We ran r²SCAN + T-matrix and Boltzmann transport on a Pb atom occupying an In lattice site (Pb_In) in ZnInGaO4 (R3m, No. 160) (orientationally averaged, ordered configuration, 1×10²⁰ cm⁻³ defects in the +1 charge state, without scattering by free carriers) (remark: this method missed its lab check on dopants that give free carriers; the defect's scattering is probably a little low; the real, disordered material conducts heat much less well) and found that its κ_lat(200 K) is 34.5 W/m-K, its κ_lat(400 K) is 15.3 W/m-K and its κ_lat(600 K) is 9.77 W/m-K.
When a freestanding 0.77-nm-diameter nanowire oriented along the [111] direction of Nb3Al (Pm-3n, No. 223) (24 atoms/cell, cell formula Al6Nb18, 300 K, I ∥ wire axis) is calculated with DFT-r2SCAN (remark: not checked against measurements; magnetic here, unlike the bulk, perhaps spuriously; functionals differ widely on its moments), the ballistic-limit conductance (chemical potential shift Δμ = -0.2 eV) is 4.13 G₀, the ballistic-limit conductance (chemical potential shift Δμ = -0.1 eV) is 2.43 G₀, the ballistic-limit conductance (chemical potential shift Δμ = +0.1 eV) is 3.15 G₀ and the ballistic-limit conductance (chemical potential shift Δμ = +0.2 eV) is 2.70 G₀.
We ran PBE0-D3(BJ)//ωB97X-D3(BJ) on the gas-phase ion-pair formation e⁻ + NbCl5(NHMe2) → NbCl4(NHMe2)⁺ + Cl⁻ + e⁻ (remark: not checked against measurements) and found that its thermochemical threshold E_th(0 K) is 6.56 eV.
When a complex of a Be atom occupying a Ga lattice site and the F interstitial (Be_Ga–F_i) in wurtzite GaN (charge -1, spin 1/2, about Cs symmetry, nucleus: F with 1 Be at 1.54 Å, part of the defect, 2.05 Å from the atom with the most spin) is calculated with r²SCAN on HSE06 geometries (remark: in a test radical the isotropic part was over 25% off the all-electron value), the ¹⁹F isotropic hyperfine interaction A_iso is 538 MHz and the ¹⁹F dipolar hyperfine coupling T (A∥ = A_iso + 2T) is 213 MHz.
When the band of the antisymmetric C-H stretch of CH3 bonded to C (4 modes per cell) at the reacting site before the step ZnEt* → Zn* + Et* (earlier: ZnEt2 dissociates at its bond to Et) on pristine Ir(111) slab (1.0 nm² supercell) is calculated with rev-vdW-DF2 (remark: such values missed their lab check in r2SCAN+rVV10), the intensity-weighted harmonic frequency ΣI_iω_i/ΣI_i is 2951 cm^-1.
When a Mo atom (bonded to 6 F, and to O of the surface) of intact adsorbed MoF6 on pristine (101) facet of anatase TiO2 (surface coverage 0.86 nm⁻²) is calculated with r²SCAN ΔSCF on r²SCAN+rVV10 geometries (remark: not checked against measurements; at best metastable, as a reacted form is lower; less sure, as electrons probably drifted into a level that the hole pulls down; less sure for a transition metal in a compound), the Mo 3d5/2 core-level shift with respect to Mo bound to 6 F atoms in gaseous MoF6 is -3.26 eV and the Mo 3d5/2 BE shift due to final-state effects, referenced to Mo with 6 bonded F neighbors in MoF6 vapor is -2.45 eV.
When scission of surface-bound Ru(CO)5 into surface-bound Ru(CO)4 and CO on Ru(0001) is calculated with r²SCAN+rVV10//rev-vdW-DF2 (remark: this method puts whole depositions too far uphill; a ligand is bound by another atom than usual), the reaction energy E_rxn, non-interacting separate adsorbates is -0.18 eV.
We ran DFT-PBEsol on F substituting for Al in an off-center position in Ni2Al3 (P-3m1, No. 164) (Al 1a site) (remark: not checked against measurements; a lower pair with a displaced host atom isn't counted; only metastable, as the same atoms are lower as a pair) and found that its ΔE_f relative to the most stable F site (Ni-rich limit set by E_f = 0 for a native defect) is 2.89 eV.
We ran ωB97X-D3(BJ) on the gas-phase protolysis Ni(CH2CHCH2)Cp + HN(CH3)2 → Ni(N(CH3)2)Cp + CH3CHCH2 and found that its activation entropy at 298 K and 1 bar relative to the separated reactants on the singlet surface is -177.3 J/(mol K) and its zero-point vibrational energy contribution to the enthalpy of activation from separated reactants along the singlet path is -9.1 kJ/mol.
When O interstitial in amorphous In-Ga-Zn-O (In:Ga:Zn = 5:1:6) (site adopting a peroxide structure at charge 0, where one O sits 1.97 and 1.99 Å from two Zn and the other 2.15 and 2.24 Å from two In) is calculated with HSE06 (relaxed in HSE06) (remark: a learned potential made the glass; not checked against measurements, and a related check on crystals missed; one site in one model; includes a lasting rearrangement of the glass; a lower form of another sort isn't counted), the E_CBM - E(-1/-2) is 1.27 eV and the E(-1/-2) - E_VBM is 1.02 eV.
We ran HSE06 on r²SCAN geometries on 4H-SiC (P63mc) with Pb on 1.56% of the C sites (7.6×10²⁰ cm⁻³) (periodic array of neutral dopants, site beside 4 Si (hexagonal), at the undoped r2SCAN lattice, site symmetry 3m, no spin-orbit coupling) (remark: not checked against measurements; another form is close in energy, and other methods may prefer it; other states lie between the host-like edges) and found that its calculated doped-supercell band gap (filled to empty bands, sampled k-points) is 1.731 eV.
When an O atom (bonded to 3 Ga; 3.68 Å from the defect) at an O vacancy with two H 2.7 and 4.2 Å away (charge +2; as one H on metal and a hydroxyl; the missing O was bonded to 3 Ga; the metals nearest to the vacant site are Ga at 2.0 Å, Ga at 2.1 Å, Ga at 2.4 Å, Ga at 2.8 Å and Ga at 3.4 Å) in amorphous ternary oxide containing gallium and zinc in a mole ratio of 5 to 1 is calculated with DFT-r2SCAN (remark: not checked against measurements; a learned potential made the glass; without the cell's charged background, about 0.2 eV higher per unit of positive charge; with the core hole its sign may differ), the initial-state ΔBE(O 1s) vs. the O mean in the defect-free film is 0.29 eV and the O 1s BE shift (initial state only, same atom, defective minus pristine) is -0.07 eV.
We ran DFT-HSE06 on a Cr atom occupying a La lattice site (Cr_La) in A-type La2O3 (overall spin moment 0 μB when the defect charge is +3, 1 μB when it is +2) (remark: the host also self-traps holes; such barriers missed their lab check, and real ones can be far lower) and found that its hole capture barrier E_b (classical, CCD, initial charge state q = +2) is 0.01 eV and its Marcus barrier height for hole trapping at the defect with charge +2 is 0.01 eV.
When the band of the Si-O stretch of OH bonded to Si (the lower in wavenumber of 2 such; one mode per cell) at the reacting site after the step Zn-O-H* + HfCl4 → Zn-O-HfCl3* + HCl (earlier: ZnMe2 binds at O-H and loses Me as CH4, then H2O replaces the grafted group's Me with OH, releasing CH4) on α-cristobalite SiO2(101) with 4.9 single silanols per nm² (1.6 nm² cell) is calculated with r²SCAN+rVV10 (remark: the product may have lower forms), the average length of the bonds undergoing the stretching vibration is 1.646 angstrom, the Cartesian force constant of the bonded pair projected onto the bond axis is 23.5 eV/Å² and the fraction of the band's vibrational character from the assigned motion is 69 %.
We ran r²SCAN+rVV10//rev-vdW-DF2 on Al(CH3)3 adsorbed on Al-terminated γ-TiAl(110) precovered with 4.4 N(CH3)2 per nm² (1.37 nm² surface supercell) (remark: the same calculation in rev-vdW-DF2 missed its lab check on clean surfaces; an adsorbed state may be short-lived; it may split as it lands; the slab's lower magnetic state isn't used; it binds differently on the clean surface) and found that its E_ads − E_ads(clean surface), positive if weaker is 0.70 eV.
We ran rev-vdW-DF2 on substitutional Fe on the Zr site in freestanding 1T-ZrSe2 monolayer (remark: depends on the cell's size; not checked against measurements) and found that its formation energy when neutral (from bcc Fe and hcp Zr) is 4.65 eV.
We ran r²SCAN with half a core hole on an O atom (neighbours Ga at 1.91 Å (which has 5 O), Zn at 2.01 Å (5 O), Zn at 2.06 Å (4 O), Zn at 2.07 Å (4 O); 2.72 Å from the defect) at an O vacancy (charge 0; the missing O was bonded to 2 Ga and 1 Zn; nearest metals Ga at 1.5 Å, Ga at 1.6 Å, Zn at 2.3 Å, Zn at 3.3 Å and Ga at 3.6 Å) in amorphous ternary oxide containing gallium and zinc in a mole ratio of 1 to 1 (1 eV broadening, energies calibrated against the measured ZnO peak) (remark: such values missed their lab check; a learned potential made the glass) and found that its leading-edge position of the O K-edge XAS at σ_abs = 0.25 Mb is 531.64 eV, its center of mass of the O K-edge XAS spectrum between 528 and 548 eV is 539.12 eV, its O K-edge XANES peak energy (peak 1 of 3) is 534.8 eV, its position of the 2nd of 3 oxygen K-edge absorption peaks is 537.9 eV and its O K-edge XANES peak position (peak 3 of 3) is 540.6 eV.
We ran RPBE//rev-vdW-DF2 on ring fragment cyclo[C(CH2CH3)CH2CH2CH2CH2] adsorbed on the Al-terminated NiAl(100) facet (remark: the same calculation in rev-vdW-DF2 missed its lab check) and found that its ΔE_form (ref. CH4(g) and H2(g)) is 6.32 eV.
When the elementary step Si2Cl6* → 2 SiCl3* on a Mo3Si(110) slab with Si termination and 3.0 PF3/nm² precoverage (1.35 nm² surface supercell) is calculated with harmonic transition-state theory on optB88-vdW//rev-vdW-DF2 (remark: the same calculation in rev-vdW-DF2 missed its lab check on clean surfaces' barriers; the layer rearranges into a higher form than its reference, and a lower one may exist; only an estimate, as no saddle converged; may be too fast, as any rise to the separated fragments isn't counted), the log10(k_f/s⁻¹) at 200 °C is 5.5, the log10(k_f/s⁻¹) at 300 °C is 6.7 and the log10(k_f/s⁻¹) at 400 °C is 7.5.
We ran r²SCAN with half a core hole on an O atom (neighbours Zn at 1.89 Å (which has 3 O), Zn at 1.98 Å (4 O), Zn at 2.13 Å (4 O), Zn at 2.15 Å (4 O); 1.61 Å from the defect) at an O vacancy (charge +2; the missing O was bonded to 4 Zn; nearest metals Zn at 1.9 Å, Zn at 1.9 Å, Zn at 2.1 Å, Zn at 2.3 Å and Zn at 3.4 Å) in amorphous In-Zn oxide (In:Zn = 1:5) (1 eV broadening, energy scale calibrated to ZnO's measured peak) (remark: such values missed their lab check; a learned potential made the glass; includes a lasting rearrangement of the glass) and found that its leading-edge position of the O K-edge XAS at σ_abs = 0.25 Mb is 531.41 eV, its center of mass of the O K-edge XAS spectrum between 528 and 548 eV is 538.43 eV, its O K-edge XANES peak energy (peak 1 of 3) is 534.5 eV, its position of the 2nd of 3 oxygen K-edge absorption peaks is 540.4 eV and its O K-edge XANES peak position (peak 3 of 3) is 544.1 eV.
We ran r²SCAN+rVV10 on α-PbO2-type TiO2 with 1 Be for Ti and 1 W for Ti in 16 formula units (lowest arrangement found, stress-free, space group P1) (remark: not checked against measurements; the α-PbO2-type cell is partly reconstructed; the α-PbO2-type cell's phonons weren't tested) and found that its ⟨Ti–X⟩ bond length is 1.938 angstrom, its effective number of neighbours coordinating titanium is 5.5, its ⟨W–X⟩ bond length is 1.890 angstrom, its effective number of neighbours coordinating tungsten is 5.5, its ⟨Be–X⟩ bond length is 1.647 angstrom and its effective number of neighbours coordinating beryllium is 3.7.
We ran transition-state theory on r²SCAN+rVV10 on the reaction Si-C + HBr → Si-Br + H-C of one molecule with one Si-C bond in silicon oxycarbide (amorphous, 9 at% C, 0 at% H, model formula Si42C10O64) (d(Si–C) = 1.97 Å at one site picked for a low product energy, attacked Si coordination 3 O + 1 C, leaving C coordination 4 Si, ∠ to bond 100°, 110°, 111°) (remark: not checked against measurements; the glass is a bond-switching model; other bonds change too; the highest of 2 saddles; a higher saddle may lie on the way; no tunnelling or back reaction) and found that its log10 of the pre-exponential factor in s⁻¹ at 25 °C, including the zero-point contribution is 10.5, its log10 of the first-order rate constant in s⁻¹ at 400 °C for a molecule adjacent to the bond is -2.7, its log10 of the reaction rate per bond in s⁻¹ at 400 °C, in equilibrium with the gas at 1 bar is -6.3, its log10 of the pre-exponential factor in s⁻¹ at 400 °C, including the zero-point contribution is 11.1, its log10 of the first-order rate constant in s⁻¹ at 900 °C for a molecule adjacent to the bond is 3.3 and its log10 of the reaction rate per bond in s⁻¹ at 900 °C, in equilibrium with the gas at 1 bar is -1.4.
We ran G0W0@ωB97X-D3(BJ)//ωB97X-D3(BJ) on gaseous FeOCl (name: chlorooxoiron) (remark: not checked against measurements; a ground state's spin is unsure) and found that its ionization energy of occupied level 1, counted from the highest, degenerate levels grouped is 11.3 eV, its ionization energy of occupied level 2, counted from the highest, degenerate levels grouped is 11.4 eV, its ionization energy of occupied level 3, counted from the highest, degenerate levels grouped is 11.7 eV, its ionization energy of occupied level 4, counted from the highest, degenerate levels grouped is 12.0 eV, its ionization energy of occupied level 5, counted from the highest, degenerate levels grouped is 12.4 eV and its ionization energy of occupied level 6, counted from the highest, degenerate levels grouped is 12.4 eV.
We ran RPBE on a 6-atom Fe cluster on bare CoSi2(111), ending in a Si-Co-Si trilayer (unreacted with the surface) (remark: the same calculation in r2SCAN+rVV10 missed its lab check; the flat form isn't level) and found that its relative energy of the upright or heaped isomer with respect to the flat-lying isomer is 0.87 eV.